{"formula": "Cs₂K₂HfSe₄", "sg": "C222", "xc": "SCAN", "average electron effective mass [m_0]": 0.52}
{"formula": "TiCo₄Al₃", "sg": "P4/mmm", "case": "-2.4% biaxial strain parallel to (110)", "xc": "r²SCAN", "out-of-plane strain ε_⊥ for the (110) orientation [%]": 1.668}
{"formula": "Sn2HfF8", "sg": "C2/m", "xc": "vdW-DF2", "remark": "doubtful: it includes the strain energy of another functional's geometry", "ΔE_f [eV atom⁻¹]": -3.32}
{"formula": "Ta₂Ru₄NiPt", "sg": "P4/mmm", "xc": "r²SCAN", "volume [Å3/atom]": 14.3}
{"formula": "Ga₂Al₄As₃Sb₃", "sg": "P3m1", "xc": "r²SCAN+D3(BJ)", "ΔE_f [eV atom⁻¹]": -0.32}
{"formula": "FeGa3", "sg": "P42/mnm", "xc": "HSE", "computed E_g^dir [eV]": 1.576}
{"formula": "CH₃GeNO", "sg": "Pnma", "case": "P = 4 GPa", "xc": "DD-r²SCANH", "computed band gap [eV]": 8.19}
{"formula": "Pd₁₀Au₂SeS", "sg": "I4/mmm", "xc": "HSE", "computed band gap [eV]": 0.00}
{"formula": "MAX-phase Zr₂InN", "case": "+1.6% biaxial strain parallel to (0001)", "xc": "r²SCAN", "density of states N(E) averaged over approximately E_F ± 0.2 eV [states/eV per atom]": 0.424, "⟨σ_∥⟩ (tension positive) [GPa]": 3.746}
{"formula": "Al3AsS3", "sg": "Cm", "xc": "HSE", "computed E_g^dir [eV]": 2.381, "median of the optical transition energies [eV]": 7.035}
{"formula": "hexagonal diamond Si", "sg": "P6₃/mmc", "case": "[0001], [11̄00] shear strain component = +0.75%", "xc": "modified Tersoff (force field)", "strain-induced change in total energy [meV per atom]": 0.208, "shearing stress (τ) [GPa]": 0.445}
{"formula": "HfTi₂Cr₂N₅", "sg": "R3m", "case": "+0.8% biaxial strain parallel to (0001)", "xc": "r²SCAN", "volume [Å3/atom]": 9.9}